Calculated properties

We ran HSE06 on a sheet of rhombohedral SbI3 (space group R-3) (2 layers) and found that its calculated min. direct gap is 2.750 eV. Experimentally, bulk SbI3 (R-3) has a band gap of 2.2 eV. When a 2D sheet of InSbSeTe2 (space group R3m, no. 160) (1-layer) is calculated with HSE06, the calculated min. direct gap is 1.337 eV.